Q: What does r²SCAN give for PtCdBi (space group F-43m)?
A: The density is 12.16 g/cm³, the energy above competing phases is 11 meV/atom, the cohesive energy is 3.32 eV/atom and the states at Fermi level is 0.33 per eV per atom.

Measurements on Na3PO4 (P-421c) find a cohesive energy of 3550.7 kJ/mol, or 4.6 eV per atom (298 K).
Q: What does r²SCAN give for α-Na3PO4 (spin-restricted)?
A: The density is 2.79 g/cm³ and the cohesive energy is 4.62 eV/atom.

Q: What does r²SCAN give for Cu3Al5 (space group #216)?
A: The density is 4.33 g/cm³, the cohesive energy is 3.88 eV/atom and the states at Fermi level is 0.273 per eV per atom.

Task: estimate the r2SCAN+D4 result for (NO2)(ClF2) (space group #10).
Answer: density 2.23 g/cm³ and energy above competing phases 23 meV/atom